First-principles data

| Crystal | Case | Theory | Remark | Result |
|---|---|---|---|---|
| electron-impact ion-pair formation from gas-phase GaCl<sub>2</sub>(OH<sub>2</sub>) producing GaCl<sub>2</sub>⁻ and H<sub>2</sub>O⁺ | - | B2GP-PLYP-D3(BJ)//ωB97X-D3(BJ) | not checked against measurements | thermochemical threshold energy at 0 K 10.02 eV |
| OH adsorbed on Si-terminated C49-TiSi2(021) (axes a < c < b) | - | optB88-vdW//rev-vdW-DF2 | the same calculation in rev-vdW-DF2 missed its lab check | formation energy (against H2O(g) and H2(g)) -1.37 eV |
| zinc blende silicon carbide | point defect Au<sub>C</sub>, defect charge +3, carrier-phonon scattering not included | r2SCAN + T-matrix and Boltzmann transport | this method missed its lab check on dopants that give free carriers; the defect's scattering is probably a little low | threshold defect concentration (lowering the lattice thermal conductivity at 300 K by 10%) 2.8e+18 cm⁻³; threshold defect concentration (lowering the lattice thermal conductivity at 300 K by 50%) 3.9e+19 cm⁻³ |
| clean Si(111)-2×2 with adatoms | band of the bend of SiH bonded to four Si (2 modes per cell) at the reacting site after the step SiH4(g) → SiH3* + H* (at an adatom and the nearest rest atom (bare Si and bare Si)), A<sub>cell</sub> = 1.5 nm² | PBEsol | the product may have lower forms | harmonic wavenumber (intensity-weighted mean) 542 cm-1 |
| amorphous indium zinc oxide with an atomic In:Zn ratio of 1:2 | In atom (bonded to 6 O; 3.90 Å from the defect) at an O vacancy holding one H (charge +1; as H on metal; the missing O was bonded to 1 In and 2 Zn; nearest metals Zn at 1.9 Å, In at 2.0 Å, Zn at 2.0 Å, In at 3.2 Å and Zn at 3.3 Å) | HSE06 on r2SCAN geometries | such values missed their lab check, which had only other elements; a learned potential made the glass | quadrupole coupling C_Q of ¹¹⁵In -127 MHz |
| an O vacancy with added 2 Cl near the interface of amorphous SiO2 on amorphous InGaZnO4 (model 2) | 1.2 Å into the amorphous InGaZnO4 from interface 1 | TASK | one site in one model; a metastable level in HSE06; includes a wider rearrangement of the stack; the same calculation in HSE06 missed its lab check | transition level above valence band of amorphous InGaZnO4 (+2/+1) 1.11 eV |
| amorphous indium gallium oxide with an atomic In:Ga ratio of 1:1 | O atom (bonded to 1 In and 3 Ga; 3.07 Å from the defect) at an O vacancy holding one H (charge +1; as H on metal; the missing O was bonded to 3 In and 1 Ga; nearest metals Ga at 1.8 Å, In at 2.3 Å, In at 2.4 Å, Ga at 3.2 Å and In at 3.3 Å) | LAK on r2SCAN geometries | such values missed their lab check; a learned potential made the glass; the sign means little, as η is near 1 | quadrupole coupling C_Q of ¹⁷O -2.89 MHz |
| CHC(CH)N adsorbed on Mo(111) | - | RPBE//rev-vdW-DF2 | the same calculation in rev-vdW-DF2 missed its lab check | formation energy (against CH4(g), NH3(g) and H2(g)) 3.79 eV |
| the gas-phase dissociation Rh(acac)(C2H4)⁻ → Rh(C2H4) + acac⁻ | acac: acetylacetonato | ωB97M-V//ωB97X-D3(BJ) | not checked against measurements | dissociation energy at 0 K 1.71 eV |
| production of CF<sub>3</sub>⁻ plus Sb(CF<sub>3</sub>)<sub>2</sub> by dissociative attachment of a free electron to vapor-phase Sb(CF<sub>3</sub>)<sub>3</sub> | - | B2GP-PLYP-D3(BJ)//ωB97X-D3(BJ) | not checked against measurements | thermochemical threshold energy at 0 K 0.58 eV |
| Rh/Rh(111), single adatom at a B-type step with alternating Rh and Co edge atoms | - | transition-state theory on RPBE with PBEsol's prefactor | the same calculation in r2SCAN+rVV10 missed its lab check on barriers; the added element's arrangement is assumed | rate per path of descending the step by a hop (25 °C) 20000 s⁻¹; rate per path of descending the step by a hop (100 °C) 800000 s⁻¹; rate per path of descending the step by a hop (250 °C) 5.3e+07 s⁻¹; rate per path of descending the step by a hop (400 °C) 5.4e+08 s⁻¹ |
| the reaction C2* → 2 C* on Al-terminated θ-CuAl2(001) | - | r2SCAN+rVV10//rev-vdW-DF2 | not checked against measurements | reaction energy (each species adsorbed separately) 0.33 eV |
| clean (110)-oriented NiAl surface | C atom (bonded to H and 2 C; one of 4 alike) of intact adsorbed MgCp2, adsorbate coverage of 1.08 per nm² | RPBE ΔSCF on r2SCAN+rVV10 geometries | its lab check passed, but had no case like this; partly dissociated, with a bond stretched by over 18% | core-level C 1s binding energy (from the Fermi level, calibrated to one measured line) 283.89 eV |
| tetragonal (P42/nmc) ZrO<sub>2</sub>:Gd with Gd at a cation-site fraction of 12.5% and compensating V_O at an O-site fraction of 3.12% | 0% biaxial strain relative to the polar phase's (111) plane, lowest-energy orientation for this phase, one Zr<sub>28</sub>Gd<sub>4</sub>O<sub>62</sub> SQS cell | r2SCAN+rVV10 | the tetragonal cell is distorted, and is tetragonal only on average | volume per cation site 34.39 Å³; mean in-plane stress (positive if tensile) 1.7 GPa |
| fcc Ir(111) capped with a thin melt-quenched TiN layer | layer atom density 45 per nm², sample mean (N = 2), simulation cell area 102 Å² | PBEsol+SOC + Boltzmann transport | the same calculation in r2SCAN missed its lab check; a learned potential made the layer; so thin a layer can crystallize, which makes the result depend on the cell | diffuseness 1 - p of electron scattering (share of drift momentum lost, 0 if specular) 0.697; added resistivity times thickness per surface of a thick film 4.35 μΩ cm nm |
| CHCCHCHCHC adsorbed on Si-terminated IrSi(011) (axes b < a < c) | - | rev-vdW-DF2 | this method missed its lab check | formation energy (against CH4(g) and H2(g)) 7.74 eV |